Computed values

- gas-phase dissociative electron attachment e⁻ + Ru(dmbd) → Ru⁻ + dmbd, dmbd: 2,3-dimethylbutadiene: CCSD(T)//ωB97X-D3(BJ) (remark: not checked against measurements; some of this molecule's thresholds have a large triples correction; an atom's spin-orbit lowering may be too small) thermodynamic threshold (T = 0 K) 1.54 eV
- initially bare W(110), after adsorbing 10.6 H per nm², reaction H(g) → H(surface), 0.85 nm² cell: r²SCAN+rVV10 (remark: this method missed its lab check) average reaction energy from zero to this coverage -3.18 eV
- Ni adatom on free-standing O-doped 1H-MoS$_2$ monolayer (one upper-face S replaced by O), where it lands from above: r²SCAN+rVV10 electrons lost by Ni according to Bader charge analysis 0.50 e, Hirshfeld spin moment of Ni 0.00 Bohr magnetons, M$_{tot}$ 0 Bohr magnetons, nearest-neighbor Ni–O distance 2.03 Å, nearest-neighbor Ni–S distance 2.09 Å, nearest-neighbor Ni–Mo distance 2.42 Å
- gas-phase reaction MoI5 → MoI4 + I: CCSD(T)//PBE0-D3(BJ) DH_298 (bond dissociation enthalpy) 70.6 kJ/mol